Calculated properties

formula; space group; case; theory; remark; result; measured
Ca2NCl (calcium nitride chloride); R-3m; -; PBE; -; "computed largest energy gap near the Fermi level 2.314 eV; computed ε(lowest unoccupied) − ε(highest occupied) 2.314 eV"; -
α-MoSi2; I4/mmm; (110) surface, 9.0 Å film; PBEsol; -; electron work function 4.26 eV; MoSi2 (I4/mmm): work function 4.73 eV
SnS (tin monosulfide); Pnma; (010) face, 8.0 Å slab; r2SCAN; doubtful: it includes the strain energy of another functional's geometry; E_surf 0.35 J m⁻²; -
MgO (magnesium oxide); Fm-3m; neutral Mg vacancy, 32 atoms per supercell; SCAN; -; "cell spin magnetic moment 2 Bohr magnetons; maximum local spin moment 0.173 Bohr magnetons"; -